Calculated properties

When Ba$_{2}$O$_{3}$Zn [#71] (-1% [100] uniaxial strain) is calculated with PBEsol, the conduction-band effective mass is 0.57 m_e. We ran rVV10 on C$_{12}$H$_{10}$Cl$_{2}$ZnN$_{2}$O$_{4}$ [#2] (-1.5% [100] uniaxial strain) (remark: doubtful: the cell isn't fully relaxed) and found that its conduction-band effective mass is 2.55 m_e. When Pb3O4 [Pbam] is calculated with HSE12s, the conduction-band effective mass is 0.47 m_e. We ran PBEsol on Be$_{3}$S$_{6}$SeZn$_{4}$ [#160] (remark: doubtful) and found that its conduction-band effective mass is 0.42 m_e. When HfSn3S8 [P3m1] (on the lattice of TiSn3S8) is calculated with r2SCAN+D3(BJ), the conduction-band effective mass is 0.49 m_e. We ran optB88-vdW on C$_{6}$H$_{5}$IN$_{2}$ [#2] (remark: doubtful) and found that its conduction-band effective mass is 4.11 m_e. When MgBeHg2Te4 [P3m1] is calculated with PBEsol (remark: doubtful: the gap is so narrow that the bands may be inverted), the conduction-band effective mass is 0.04 m_e. We ran r2SCAN on CdAl4SbAs3Se [Pm] (+0.75% biaxial strain in the (100) plane) and found that its conduction-band effective mass is 0.13 m_e. When KLiNb$_{2}$Se$_{6}$ [#146] is calculated with PBEsol, the conduction-band effective mass is 0.91 m_e. We ran HSE06 on ilmenite zinc metastannate (-1% [0001] uniaxial strain) and found that its conduction-band effective mass is 0.24 m_e. When Ca2BiI [R-3m] (on the lattice of Sr2BiI) is calculated with HSE06, the conduction-band effective mass is 0.17 m_e. When tetragonal tungsten trioxide [#130] (+1.2% [100] uniaxial strain) is calculated with optB88-vdW, the conduction-band effective mass is 0.23 m_e. As measured, unstrained WO3 (P21/c) has an electron mass of 0.9 m_e (298 K, approximate value). When F$_{5}$N$_{2}$P [#1] is calculated with SCAN+rVV10 (remark: doubtful), the conduction-band effective mass is 2.69 m_e. We ran HSE06+D3(BJ) on C$_{14}$H$_{16}$Cl$_{2}$N$_{2}$O$_{6}$ [#2] (external pressure of 4 GPa) and found that its conduction-band effective mass is 6.27 m_e. We ran r2SCAN on AsBaFMgO$_{4}$ [#15] and found that its conduction-band effective mass is 0.47 m_e. We ran r2SCAN on Ag$_{4}$Ge$_{2}$S$_{4}$SeTe [#8] (biaxially strained by +2% in the (001) plane, cell otherwise fixed) and found that its conduction-band effective mass is 0.13 m_e. We ran r2SCAN+D3(BJ) on C$_{6}$H$_{6}$IAs [#11] and found that its conduction-band effective mass is 1.28 m_e. When AuC$_{2}$Rb [#131] is calculated with rMGGAC, the conduction-band effective mass is 0.36 m_e. We ran LDA on cadmium aluminum selenide (CdAl$_{2}$Se$_{4}$) [#82] (in the unit cell of CdAl$_{2}$S$_{4}$) and found that its conduction-band effective mass is 0.22 m_e. We ran r2SCAN+D3(BJ) on beryllium selenide (BeSe) [#164] (in the unit cell of BeS) and found that its conduction-band effective mass is 0.50 m_e. We ran r2SCAN on Na2ScH5 [P4/mmm] and found that its conduction-band effective mass is 0.92 m_e. When Mg$_{3}$N$_{4}$W [#12] ((001) in-plane biaxial strain of +1%) is calculated with r2SCAN, the conduction-band effective mass is 1.29 m_e. When cubic perovskite potassium cadmium fluoride is calculated with PBEsol+D3(BJ), the conduction-band effective mass is 0.45 m_e. We ran PBEsol on SeSnTe$_{4}$Zn$_{4}$ [#8] and found that its conduction-band effective mass is 0.67 m_e.